low-density amorphous InGaZnO₄ (5.53 g/cm³), O atom (neighbours Ga at 1.89 Å (which has 4 O), Ga at 1.90 Å (4 O), Ga at 1.97 Å (4 O); 3.83 Å from the defect) at an O vacancy (charge +2; the missing O was bonded to 2 In and 1 Ga; nearest metals In at 2.5 Å, Ga at 3.0 Å, In at 3.0 Å, Zn at 3.1 Å and In at 3.3 Å); r²SCAN (remark: such values missed their lab check; a learned potential made the glass); quadrupole coupling C_Q of ¹⁷O: 5.87 MHz; field-gradient asymmetry η: 0.09
bare W(110), reaction [C4H10O3P]H* + Hf(NEtMe)4 → [C4H10O3P]Hf(NEtMe)3* + HNEtMe (Hf(NEtMe)4 = tetrakis(ethylmethylamido)hafnium) at a full inhibitor layer of butylphosphonic acid (bound by BuPO3H2 → PC4H10O3* + ½ H2; 5.4 per nm²), 1.48 nm² cell, gas at 10 Pa; transition-state theory on optB88-vdW//r2SCAN+rVV10 (remark: not checked against measurements; from a constrained structure, not a true saddle; the final products' energy is unknown; with estimated vibrations); log10 of the net rate per site in s⁻¹, ignoring competing reactions (150 °C): -66.7; log10 of the net rate per site in s⁻¹, ignoring competing reactions (250 °C): -55.3; log10 of the net rate per site in s⁻¹, ignoring competing reactions (350 °C): -47.6